compound; space group; system; method; remark; result
SiH3SiHSiH3 adsorbed on Co/Si-terminated CoSi(100) precovered with 3.2 Me-amd per nm²; -; 1.56 nm² cell, Me-amd: N,N'-dimethylacetamidinate; RPBE//rev-vdW-DF2; "the same calculation in rev-vdW-DF2 missed its lab check on clean surfaces; the layer has a lower arrangement that the search missed"; formation energy w.r.t. SiH4(g) + H2(g) 2.50 eV
elementary step SiClOCH3* → CH3O* + SiCl* over silicon-terminated ZrSi2(021) indexed with c < a < b; -; -; r2SCAN+rVV10//rev-vdW-DF2; "the same calculation in rev-vdW-DF2 missed its lab check; the barrier may be too low, as DFT didn't follow the whole path"; transition-state energy relative to the adsorbed reactant 0.76 eV
the reaction HI* → H* + I* on Mo(110) precovered with 4.5 N(CH3)2 per nm²; -; 1.12 nm² cell; optB88-vdW//rev-vdW-DF2; "the same calculation in rev-vdW-DF2 missed its lab check on clean surfaces' barriers; the layer rearranges into a higher form than its reference, and a lower one may exist; the clean surface was searched harder than the layer; the saddle is mainly another motion than the bond's breaking; the clean surface's value is doubtful"; transition-state destabilization relative to the clean surface, both energies referenced to the gas (positive = less stable) 0.64 eV
La at the Cu(111)/TiN(111) coincidence interface with N-terminated TiN; -; minimum-energy site, areal solute density 1/0.66 nm⁻², commensurate 4:3 surface cells, θ = 30°, ε(TiN) = -2.4%, -2.4%; r2SCAN; "an idealized interface, with no sites tried inside the TiN; the two sides sheared, so it depends on the coverage"; "nearest N neighbour distance from the La solute 2.34 Å; nearest Cu neighbour distance from the La solute 2.64 Å; nearest Ti neighbour distance from the La solute 3.18 Å; atoms-in-molecules (AIM) charge of the La solute atom 1.44 e; Voronoi volume VV of solute La 13.1 Å³"
MoN (molybdenum mononitride); Pnma; dissolved Zn, element-rich limits at μi = μi(pure element) or where a vacancy formation energy reaches zero, other compounds neglected; PBEsol on r2SCAN geometries; "the same calculation in r2SCAN missed its lab check; the perfect host can distort, which makes this less sure; this route is in doubt"; "equilibrium activation energy for diffusion by the Mo vacancy mechanism, relative to its most stable site (Mo-rich limit) 4.16 eV; equilibrium Ea for Mo-vacancy-assisted diffusion from the ground-state site, N-rich 3.09 eV"
wurtzite ZnO; P63mc; Os on Zn's site, in its lowest form at each charge; HSEsol; not checked against measurements; "minimum principal component of the elastic dipole tensor, charge state +2, Fermi level at the valence band maximum (positive for expansion) 7.5 eV; middle of the three eigenvalues of the elastic dipole P, charge state q = +2, Fermi level pinned at the VBM, P > 0 for expansion 12.7 eV; largest principal value of the elastic dipole tensor in charge state +2 with the Fermi level at the VBM (positive for lattice expansion) 12.7 eV"
CoSi2; Fm-3m; Zn migration by the vacancy mechanism, on Si's site, paired with a vacancy of Si; optB86b-vdW on r2SCAN geometries; "not checked against measurements; a structure wasn't relaxed in its final electronic state"; impurity–vacancy binding energy (positive if attractive) 0.11 eV
GaSb (gallium antimonide); F-43m; interstitial H at the Sb core of the 30° Shockley partial, Burgers vector 1/6⟨112⟩, line along ⟨110⟩, glide plane (111), core structure: glide set, with its core atoms paired along the line, one defect per 17.3 Å of line; HSE06 on r2SCAN geometries; "not checked against measurements; an electronic state is unsure"; "equilibrium charge state q at the dislocation core for EF = E_VBM + Eg/2 -1 e; ground-state charge of the defect in bulk material away from the dislocation, EF at the middle of the band gap 1 e; bulk defect level (+1/-1) above Ev 0.49 eV"
Si2CN4; Aea2; Mo on C's site; DD-RSH-CAM; -; "Mo–N nearest-neighbour bond length for charge +2 1.68 Å; Mo displacement from the ideal lattice site, charge state +2 1.19 Å; Mo–N nearest-neighbour bond length for charge +1 1.70 Å; Mo displacement from the ideal lattice site, charge state +1 1.03 Å; Mo–N nearest-neighbour bond length for charge 0 1.73 Å; Mo displacement from the ideal lattice site, charge state 0 1.18 Å"
bare Al(111); -; "O atom (in C12H10Co2O6; bonded to C, and to 2 Al of the surface; one of 2 alike) of reacted dicobalt hexacarbonyl tert-butylacetylene (rearranged), coverage 0.91 per nm²"; r2SCAN ΔSCF on r2SCAN+rVV10 geometries; "not checked against measurements; other products may be lower"; "ΔEB(O 1s) + Φ(adsorbate-free surface), relative to gaseous Co2(CO)6(HC≡CtBu), O bonded to C -3.19 eV; initial-state part of the O 1s shift (relative to O bonded to C in gaseous CCTBA, after adding the adsorbate-free surface's work function) -0.86 eV; final-state (screening) part of the O 1s shift (relative to O bonded to C in gaseous CCTBA, after adding the adsorbate-free surface's work function) -2.33 eV"
silicon (amorphous, hydrogenated, 10 at.% H, cell formula H12Si108); -; reaction Si-Si + CH3OH → Si-OCH3 + H-Si of one molecule with one Si-Si bond, at one 2.36 Å bond picked as typical, with the attacked Si bonded to 4 Si, and the leaving Si to 4 Si at angles of 88°, 102° and 111° to the bond, with the molecule beside it, before it reacts; r2SCAN+rVV10; a learned potential made the glass; "q_Bader(attacked Si) -0.03 e; AIM charge on the departing silicon atom -0.02 e; QTAIM charge of the molecule's O atom -1.18 e; partial charge (Bader) on the transferred H 0.59 e"
model 2 of an amorphous SiO2 film on amorphous InGaZnO4; -; "O vacancy with 2 N in place of 2 O beside it (charge 0; 1.3 Å into the amorphous InGaZnO4 from the interface; nearest its centre are Zn at 0.9 Å, N at 1.5 Å and N at 2.1 Å) in a stack"; PBEsol on HSE06 geometries; "atoms' shifts narrowly missed their lab check; one small model of the interface; includes a wider rearrangement of the stack; atoms move off their sites"; "defect-induced Zn 2p core-level binding-energy shift without final-state effects, for an individual atom 0.9 Å from the defect centre 0.29 eV; defect-induced Zn 2p core-level binding-energy shift without final-state effects, for an individual atom 2.4 Å from the defect centre 0.05 eV; defect-induced In 3d core-level binding-energy shift without final-state effects, for an individual atom 2.8 Å from the defect centre 0.28 eV; defect-induced O 1s core-level binding-energy shift without final-state effects, for an individual atom 2.9 Å from the defect centre -0.46 eV; defect-induced Si 2p core-level binding-energy shift without final-state effects, for an individual atom 2.9 Å from the defect centre -0.48 eV; defect-induced O 1s core-level binding-energy shift without final-state effects, for an individual atom 3.1 Å from the defect centre -0.26 eV"
diamond-cubic germanium; -; P substitutional next to an As substitutional, total magnetic moment 1 μB for q = +1 and 0 μB for q = 0, metastable configuration at q = 0; HISS; "the pair isn't bound at some charges; such values missed their lab check"; "reorganisation energy λ for q = +1, starting at the q = 0 equilibrium geometry 0.20 eV; Huang–Rhys factor S for relaxation in charge state +1 from the geometry of charge state 0 12; effective phonon energy ħΩ in charge state +1, along the +1/0 configuration coordinate 17 meV; reorganisation energy λ for q = 0, starting at the q = +1 equilibrium geometry 0.18 eV; Huang–Rhys factor S for relaxation in charge state 0 from the geometry of charge state +1 12; effective phonon energy ħΩ in charge state 0, along the +1/0 configuration coordinate 16 meV"
hydroxylated α-Al2O3(0001), with 15.3 bridging OH per nm²; -; "surface O atom (bonded to 2 Al, and to Al of the adsorbate; accepting an H bond from O; level with the adsorbate-free surface's top heavy atom) beside the adsorbed product of the step O-AlMe2* → O-Al(CH2)* + CH4 (earlier: AlMe3 monomer binds at O-H and loses Me as CH4), coverage 0.73 per nm²"; r2SCAN ΔSCF on r2SCAN+rVV10 geometries; "its lab check passed, but had no case like this; the product may have lower forms"; "O 1s core-level binding energy (CLBE, from the surface's pre-adsorption vacuum level, aligned to one measured peak) 533.73 eV; ΔBE(O 1s) vs. the substrate peak -0.51 eV; initial-state contribution to the O 1s core-level shift relative to the substrate peak -0.66 eV; O 1s final-state shift vs. the substrate line 0.15 eV"
(2×1) Si(100) with Br on every dimer atom, one each, after 1.7 nm⁻² of the Br is displaced by F; -; removal of one surface atom as SiF(g), 1.18 nm² slab cell; RPBE//r2SCAN+rVV10; "not checked against measurements; an upper bound"; lowest-energy removal cost among the sites examined, any ligands taken off the surface 5.10 eV
gas-phase reaction Al(CH3CH(CH2)CH3)2(Me-amd) → Al(CH3CH(CH2)CH3)2 + Me-amd; -; Me-amd: N,N'-dimethylacetamidinate; a collision-limit estimate on CCSD(T)//PBE0-D3(BJ) with Lindemann falloff; "not checked against measurements; the program warned about an electronic state"; log10 of the upper limit to the rate constant in s⁻¹ at 300 °C in 100 Pa of N2 -25.2
surface-fluorinated monoclinic ZrO2(-111) (F coverage: 18.0 atoms/nm²); -; "reaction Zr* + 4 F* + CH3SH(g) → Zr vacancy + ZrF3(SCH3)(g) + HF(g) at a top Zr atom (originally bonded to 6 F; already out on the surface, 6.4 Å from its lattice site), reconstructed surface, 1.33 nm² cell"; HSE06-D3(BJ)//r2SCAN+rVV10; "r2SCAN+rVV10 missed its lab check on which materials etch; the surface has many rebuilt forms, and lower ones may exist; the surface is metastable, as it has a lower form"; overall reaction energy per removed atom 3.34 eV
the reaction Cu(hfac)(cod)(g) + 3 Al(C2H5)3(g) → CuAl2(s) + Al(C2H5)2(hfac)(g) + cod(g) + 7 C2H4(g) + 7/2 H2(g); -; cod: 1,5-cyclooctadiene, hfac: hexafluoroacetylacetonate; r2SCAN+rVV10//rev-vdW-DF2; this method missed its lab check, putting depositions too far uphill; "electronic contribution to the reaction energy 4.40 eV; thermodynamic driving force as ΔG of reaction at 200 °C, each gas at 1 bar -1.74 eV; thermodynamic driving force as ΔG of reaction at 300 °C, each gas at 1 bar -2.82 eV; thermodynamic driving force as ΔG of reaction at 400 °C, each gas at 1 bar -3.89 eV"
amorphous In-Ga-Zn oxide (In:Ga:Zn = 2:1:3); -; Zn atom (bonded to 5 O at 1.92 to 2.40 Å), defect-free, quenched sample 6; HSE06 on r2SCAN geometries; "such values missed their lab check; a learned potential made the glass; the sign means little, as η is near 1"; ⁶⁷Zn NQCC (C_Q) -22.5 MHz
monoclinic hafnia; -; W at the Hf position next to Al at the Hf position, charge 0, spin 1/2, about C1 symmetry, nucleus: Al with 6 O at 1.85 to 2.18 Å, part of the defect, 3.8 Å from the atom with the most spin; PBEsol on HSE06 geometries; -; "²⁷Al quadrupolar coupling constant -4.11 MHz; Voronoi atomic spin population ρ 0.001 electrons"
reaction of the OH⁻ anion with Si(SiH3)2(OH)–GeH3 (model compound for SiGe) that cleaves the Si–Ge linkage in water; -; 1 M etchant, 3 more waters treated explicitly, associative channel; LC-ωPBE-D3(BJ)/SMD//B3LYP-D4; "this method missed its lab check; no saddle was found, so a constrained structure stands in for it"; ΔG‡(TS2) with respect to the separated reactants for Si–Ge bond scission at 25 °C 20.7 kJ mol⁻¹
amorphous InGaZnO_x (In/Ga/Zn molar ratio 3/2/1); -; "O atom (bonded to 2 In and 1 Ga; to 3 In and 1 Ga without the defect; 3.86 Å from the defect) at an O vacancy (charge 0; the missing O was bonded to 3 In; nearest metals In at 1.9 Å, In at 1.9 Å, In at 2.5 Å, In at 3.0 Å and Ga at 3.4 Å)"; HSE06 on r2SCAN geometries; "such values missed their lab check; a learned potential made the glass"; C_Q (e²qQ/h) of ¹⁷O 6.18 MHz
reaction of adsorbed RuOF4 with adsorbed Al to give adsorbed RuOF3 and adsorbed AlF on Ru(0001) pre-covered with 13.8 Al atoms per nm²; -; slab cell with a surface area of 1.02 nm²; r2SCAN+rVV10//rev-vdW-DF2; "the same calculation in rev-vdW-DF2 missed its lab check on clean surfaces' barriers; the barrier may be too high, as the path starts above the reactants' lowest state; the barrier may be too low, as DFT didn't follow the whole path; the clean surface was searched harder than the layer"; transition-state destabilization relative to the clean surface, both energies referenced to the gas (positive = less stable) -0.50 eV
amorphous In-Zn oxide (In:Zn = 2:1); -; O atom (of those within 4 Å) whose 1s level changes most at an O vacancy holding one H (charge +1); LAK ΔSCF on r2SCAN geometries; "not checked against measurements; a learned potential made the glass; some sites aren't minima in HSE06; some sites include a lasting rearrangement of the glass"; O 1s XPS BE shift variability between sites (1 SD, n = 24) 0.36 eV